DFT results

hybrid DFT (HSE06) gives V_O–H complex near the a-SiO$_2$/a-InGaZnO$_4$ interface, model 2 (a-SiO$_2$ side of interface 2, d = 5.7 Å) (remark: one site in one model; not checked against measurements) a binding energy (positive if bound) relative to interstitial H 5.0 Å into the amorphous SiO2 (Fermi level at the CBM of amorphous InGaZnO4) of 2.01 eV.